Computed values

r²SCAN+rVV10 gives Au2VSb (I4/mmm) a V/N of 18.4 Å³ per atom. r²SCAN gives Mg2ZrO3 (P31m) a mass per unit volume of 4.89 g/cm^3, an energy relative to the most stable decomposition products of 107 meV atom⁻¹, an atomization energy per atom of 5.78 eV per atom and a N(EF) of 0.06 per eV per atom. r²SCAN predicts that the (10-17) facet of Hf3GeC2 (R-3m) has a surface energy γ of 2.11 J/m2. r²SCAN gives Sc2TiAl (Pbcm) a largest atom-resolved magnetic moment of 1.21 μB, a volume magnetization μ0M of 0.00 T, a magnitude of the spin polarization at the Fermi level of 0.00 % and an energy gain of the FM state over the most stable alternative spin configuration of -8 meV per magnetic atom. r²SCAN+U predicts that cobalt pyroarsenate (P-31m) has a computed VBM–CBM gap of 2.41 eV. r²SCAN predicts that Mn2Fe3NiB3 (Fmmm) has a bulk modulus B of 200 GPa. r²SCAN+rVV10 predicts that InAlTe2 (R3m) has a V/N of 33.2 Å³ per atom. r²SCAN gives Ca122 (I4/mmm) a V/N of 18.6 Å³ per atom. r²SCAN+rVV10 predicts that RuWO4N (Cc) has a mass per unit volume of 7.65 g/cm^3, an energy relative to the most stable decomposition products of 182 meV atom⁻¹, an atomization energy per atom of 5.89 eV per atom and a N(EF) of 0.11 per eV per atom. r²SCAN gives ZrTaN3 (Pnma) a V/N of 10.6 Å³ per atom. PBEsol-1/2 predicts that Cs3Ag3Bi2 (R-3m) has a PBEsol-1/2 band gap of 2.31 eV. HSE06 gives Fe3GaO6 (Pna2_1) a computed VBM–CBM gap of 3.23 eV. r²SCAN+U predicts that SrLa2MnO6 (P63/mmc) has a V/N of 16.4 Å³ per atom. r²SCAN+rVV10 predicts that Sc2SnO5 (P-1) has a computed direct band gap of 3.29 eV. DD-r²SCANH gives K2NiF4-type dicalcium silicate an energy by which the lowest direct gap exceeds the band gap with the DD-r2SCANH functional of 0.83 eV. r²SCAN+rVV10 predicts that Mg5CrAs4 (Pm) has a magnetic moment per atom of 0.40 μB per atom.